Simulation summary

## BaPdCu (space group No. 187)
r2SCAN meta-GGA results
density of states at the Fermi energy: 0.36 per eV per atom